formula & space group & case & theory & remark & result \\
\hline
Ba2BiSbO4Cl2 & Amm2 & neutral Cl vacancy (21-fold site), 30-atom cell & PBEsol+D3 & doubtful: the moment doesn't fit the electron count, so bands are partly filled on this k-mesh & net magnetic moment of the simulation cell (spin only) 0.719 μB; maximum local spin moment 0.080 μB \\
monoclinic ordered Sn0.125Si0.875C & Pm, monoclinic & neutral carbon self-interstitial (C_i), 32-atom cell & PBE+D3 & doubtful: the moment doesn't fit the electron count, so bands are partly filled on this k-mesh & net magnetic moment of the simulation cell (spin only) 1 μB; maximum local spin moment 0.520 μB \\
GeSe & - & germanium-site antimony (SbGe) in a sheet, 1 in 16 & r2SCAN+rVV10 & doubtful & net magnetic moment of the simulation cell (spin only) 1 μB \\
rhombohedral NbTaLi2O6 & R3, rhombohedral & niobium-site hafnium (HfNb), 1 in 4 & RPBE & - & net magnetic moment of the simulation cell (spin only) 1 μB; maximum local spin moment 0.106 μB \\
rhombohedral ordered In0.5Al1.5O3 & R3, rhombohedral & indium-site tin (SnIn), 1 in 4 & GGA-PBEsol & - & net magnetic moment of the simulation cell (spin only) 0.925 μB; maximum local spin moment 0.311 μB \\
monoclinic Hg3Cd3Se2STe3 & Cm, monoclinic & neutral tellurium-on-mercury antisite (TeHg) (site 2 of 2), 36-atom cell & BLYP & doubtful & net magnetic moment of the simulation cell (spin only) 0.136 μB; maximum local spin moment 0.033 μB \\
HfCl4 & P-1 & neutral Cl vacancy (1-fold site), 30-atom cell & r2SCAN+rVV10 & - & net magnetic moment of the simulation cell (spin only) 1 μB; maximum local spin moment 0.387 μB \\
tetragonal LaSi2NbO8 & I-4m2, tetragonal & silicon-site indium (InSi) (site 2 of 2), 1 in 6 & GGA-PBEsol & doubtful & net magnetic moment of the simulation cell (spin only) 0.332 μB; maximum local spin moment 0.082 μB \\